Task: estimate the LDA (VWN) result for the (001) surface of CsI [Fm-3m] (15.6 Å film) (remark: doubtful: it includes the strain energy of another functional's geometry).
Answer: specific surface energy 0.11 J/m^2

Q: What does PBE+D3(BJ) give for the (100) surface of Cd2ZnS3 [I-4m2] (8.1 Å film) (remark: doubtful: it includes the strain energy of another functional's geometry)?
A: The specific surface energy is 0.56 J/m^2.

Task: estimate the LDA result for the (110) surface plane of bcc tungsten (8.9 Å film) (remark: doubtful: it includes the strain energy of another functional's geometry).
Answer: specific surface energy 3.67 J/m^2
In the lab, W (Im-3m) shows a mean surface energy of 2.9 J/m² (crystal-vapour).

Q: What does RPBE give for the (0001) surface plane of hexagonal SnTi3 (4.7 Å film) (remark: doubtful: it includes the strain energy of another functional's geometry)?
A: The specific surface energy is 1.43 J/m^2.

Task: estimate the PW91 result for the (100) surface plane of TiTaSi2 [Cmmm, orthorhombic] (5.4 Å film) (remark: doubtful: it includes the strain energy of another functional's geometry).
Answer: specific surface energy 1.95 J/m^2

Q: What does PBE give for the (001) surface plane of C49 titanium disilicide [Cmcm, orthorhombic] (7.1 Å film)?
A: The specific surface energy is 1.67 J/m^2.

Task: estimate the PBE result for the (010) surface of Zn5SSe3Te [Imm2] (8.0 Å film) (remark: doubtful: it includes the strain energy of another functional's geometry).
Answer: specific surface energy 0.35 J/m^2

Task: estimate the PBE result for the (10-11) surface plane of Cd2SrAs2 [P-3m1, trigonal] (3.4 Å film) (remark: doubtful: it includes the strain energy of another functional's geometry).
Answer: specific surface energy 0.44 J/m^2

Q: What does PBE give for the (11-20) surface plane of PtFeSi4 [R-3m, rhombohedral] (3.8 Å film) (remark: doubtful: it includes the strain energy of another functional's geometry)?
A: The specific surface energy is 1.33 J/m^2.

Q: What does PET-OMat-S (machine-learned potential) give for the (100) surface plane of NbTiO4 [Cmmm, orthorhombic] (13.2 Å film)?
A: The specific surface energy is 0.50 J/m^2.

Task: estimate the PBE result for the (010) surface plane of M'-type lutetium tantalate (16.2 Å film) (remark: doubtful: it includes the strain energy of another functional's geometry).
Answer: specific surface energy 0.62 J/m^2

Task: estimate the PBEsol result for the (11-20) surface plane of WZrN2 [P-6m2, hexagonal] (7.3 Å film).
Answer: specific surface energy 1.15 J/m^2

Task: estimate the LDA result for the (010) surface plane of RuNiCo [Imm2, orthorhombic] (8.8 Å film) (remark: doubtful: it includes the strain energy of another functional's geometry).
Answer: specific surface energy 3.59 J/m^2

Task: estimate the PET-MAD-S 1.6 (machine-learned potential) result for the (100) surface plane of Mo3Nb2 [C2/m, monoclinic] (6.5 Å film).
Answer: specific surface energy 2.96 J/m^2

Q: What does SevenNet-l3i5 (machine-learned potential) give for the (100) surface plane of TiZrGeSi3 [C2, monoclinic] (8.7 Å film)?
A: The specific surface energy is 1.41 J/m^2.

Task: estimate the PET-MAD-S 1.6 (machine-learned potential) result for the (001) surface plane of Mo2W [Fmmm, orthorhombic] (20.2 Å film).
Answer: specific surface energy 2.97 J/m^2

Q: What does PET-OMat-S (machine-learned potential) give for the (11-20) surface plane of AlInAsP [P3m1, trigonal] (4.1 Å film)?
A: The specific surface energy is 0.49 J/m^2.

Task: estimate the LDA result for the (110) surface plane of silicon-II (8.5 Å film) (remark: doubtful: it includes the strain energy of another functional's geometry).
Answer: specific surface energy 1.40 J/m^2
As measured, Si (Fd-3m) has a surface energy of 1.81 J/m² (single crystal, (110) face, double cantilever beam).

Task: estimate the optB88-vdW result for the (100) surface plane of AlIn2As3 [I-4m2, tetragonal] (4.2 Å film) (remark: doubtful: it includes the strain energy of another functional's geometry).
Answer: specific surface energy 0.60 J/m^2

Q: What does PET-OMat-S (machine-learned potential) give for the (100) surface plane of Os2ThSi2 [I4/mmm, tetragonal] (8.4 Å film)?
A: The specific surface energy is 2.09 J/m^2.

Task: estimate the rigid-ion Morse (force field) result for the (010) surface plane of ordered Ba0.2Sr0.8O [Immm, orthorhombic] (10.4 Å film).
Answer: specific surface energy 0.56 J/m^2

Task: estimate the PET-OMAD-S (machine-learned potential) result for the (110) surface plane of CuAl [P4/mmm, tetragonal] (5.9 Å film).
Answer: specific surface energy 1.27 J/m^2

Q: What does LDA give for the (0001) surface of rhombohedral Bi [R-3m] (3.9 Å film) (remark: doubtful: it includes the strain energy of another functional's geometry)?
A: The specific surface energy is 0.28 J/m^2.
Experiment gives Bi (phase not stated) a mean surface energy of 0.55 J/m² (523 K, approximate value).

Q: What does r2SCAN give for the (100) surface of Si2CGe [Pmn21] (6.7 Å film) (remark: doubtful: it includes the strain energy of another functional's geometry)?
A: The specific surface energy is 1.25 J/m^2.

Q: What does PET-MAD-S 1.6 (machine-learned potential) give for the (111) surface of NiSi2 [Fm-3m] (9.3 Å film)?
A: The specific surface energy is 1.29 J/m^2.

Task: estimate the PBE result for the (100) surface of In5P3As2 [I-4m2] (8.6 Å film).
Answer: specific surface energy 0.51 J/m^2

Task: estimate the Stillinger-Weber (force field) result for the (11-20) surface plane of Zn2Cd3S3Se2 [R3m, rhombohedral] (8.1 Å film).
Answer: specific surface energy 0.92 J/m^2

Q: What does PET-OMat-S (machine-learned potential) give for the (100) surface plane of Cu5Ni2 [C2/m, monoclinic] (12.4 Å film)?
A: The specific surface energy is 1.86 J/m^2.

Task: estimate the PW91 result for the (11-20) surface of alpha-NaFeO2-type SrHfN2 [R-3m] (9.9 Å film) (remark: doubtful: it includes the strain energy of another functional's geometry).
Answer: specific surface energy 1.41 J/m^2

Q: What does PW91 give for the (10-10) surface plane of SiAl2 [P-3m1, trigonal] (12.3 Å film)?
A: The specific surface energy is 0.80 J/m^2.

Q: What does LDA give for the (11-20) surface plane of zinc silicon nitride [P3m1, trigonal] (9.2 Å film) (remark: doubtful: it includes the strain energy of another functional's geometry)?
A: The specific surface energy is 1.52 J/m^2.

Q: What does r2SCAN+rVV10 give for the (11-20) surface of Na2PdC2 [P-3m1] (8.9 Å film) (remark: doubtful: it includes the strain energy of another functional's geometry)?
A: The specific surface energy is 0.58 J/m^2.